We ran HSE on monoclinic CaC2N2Se2 in C2/c, No. 15 (+3.6% uniaxial strain along [010]) and found that its lowest zone-centre optic mode frequency (negative when imaginary) is 43.03 cm-1.
We ran r²SCAN on tetragonal ZnTi in P4/nmm, No. 129 and found that its intrinsic resistivity at 300 K is 47.6 micro-ohm cm.